DFT results

1. LaScS₃ [Pnma]: r2SCAN absolute value of the nuclear quadrupole coupling constant of scandium 7.97 MHz, position of the highest-frequency peak in the scandium NQR spectrum 1.70 MHz
2. ScAg₂Au [I-4m2]: r2SCAN Sc-3d N(E_F) per eV per Sc atom 0.91, Ag-4d N(E_F) per eV per Ag atom 0.046, Au-5d N(E_F) per eV per Au atom 0.062
3. LaY₅Au₆ [Cmmm]: r2SCAN reflectivity for light of wavelength 450 nm 44 %, reflectivity for light of wavelength 550 nm 43 %, reflectivity for light of wavelength 633 nm 50 %, reflectivity for light of wavelength 650 nm 52 %
4. Sc₄GeSbSe₂ [P2/m]: r2SCAN absolute value of the nuclear quadrupole coupling constant of antimony 15.4 MHz, position of the highest-frequency peak in the antimony NQR spectrum 4.32 MHz
5. YPd₃Au₂ [Cmmm]: r2SCAN (remark: metallic, and in good metals electrons carry most of the heat) bulk/shear modulus ratio 2.85, speed of sound (longitudinal) 4.05 km/s, shear sound velocity 1.98 km/s, Debye sound velocity v_D 2.22 km/s, θ_D 256 K, κ_ph,min 0.67 W/mK
6. La₂PtGa₁₀ [I4/mmm]: r2SCAN optical dielectric constant (real part, 633 nm) -3.4, imaginary permittivity ε″ at 633 nm 30
7. BaIr₂SnSb [P2₁/m]: r2SCAN reflectivity for light of wavelength 450 nm 42 %, reflectivity for light of wavelength 550 nm 53 %, reflectivity for light of wavelength 633 nm 56 %, reflectivity for light of wavelength 650 nm 56 %
8. RbNaAgF₆ [C2]: r2SCAN mean atoms-in-molecules (AIM) charge on Rb 0.94 e, mean atoms-in-molecules (AIM) charge on Na 0.91 e, mean atoms-in-molecules (AIM) charge on Ag 1.79 e, mean atoms-in-molecules (AIM) charge on F -0.61 e
9. monoclinic Ta₆S: r2SCAN elastic stiffness constant C44 70.5 GPa, elastic stiffness constant C55 106 GPa, elastic stiffness constant C66 88.2 GPa, elastic stiffness constant C15 5.2 GPa, elastic stiffness constant C25 -8.0 GPa, elastic stiffness constant C35 -7.4 GPa
10. Ni₅AlAs₂ [Immm]: r2SCAN Ni 3d electron count per atom (filled states) 8.9, mean energy of the filled nickel 3d states measured from the Fermi level -2.18 eV, Al 3p electron count per atom (filled states) 2.3, mean energy of the filled aluminum 3p states measured from the Fermi level -4.03 eV, As 4s electron count per atom (filled states) 1.7, mean energy of the filled arsenic 4s states measured from the Fermi level -12.15 eV
11. BaZn₂Ge₂ [I4/mmm]: r2SCAN absorption cross section per unit volume of a small sphere in water from 400 to 700 nm 11 μm²/μm³, absorption cross section per unit volume of a small sphere in water from 700 to 1350 nm 4.3 μm²/μm³
12. Ba2SrSb2 [P4/mbm]: r2SCAN+rVV10 Ba 5p electron count per atom (filled states) 6.0, mean energy of the filled barium 5p states measured from the Fermi level -13.54 eV, Sb 5s electron count per atom (filled states) 1.8, mean energy of the filled antimony 5s states measured from the Fermi level -8.09 eV, Sb 5p electron count per atom (filled states) 4.9, mean energy of the filled antimony 5p states measured from the Fermi level -1.26 eV
13. K₃CaPu₂O₉ [P-3m1]: HSE06 calculated electronic band gap 2.34 eV
14. Sr₆AsN₂Cl₃ [C2/m]: r2SCAN+rVV10 Cl 3p electron count per atom (filled states) 5.7, mean energy of the filled chlorine 3p states measured from the valence band edge -5.04 eV
15. LaPtAuSn₂ [P2₁/m]: r2SCAN lightness in the CIE L*a*b* color space 76, CIELAB red-green coordinate a* -1, b* value 3, CIELAB chroma C* 3
16. K₂HgGeO₄ [I-4]: HSE06 calculated electronic band gap 2.93 eV